Calculated properties

## Ti impurity at the Σ5 (310)[001] symmetric tilt grain boundary in face-centered cubic Rh, areal solute density 1/0.91 nm⁻²
PBEsol results
remark: the same calculation in r2SCAN missed its lab check
energy change on moving the solute from a substitutional site in bulk Rh to the most stable segregation site: -0.17 eV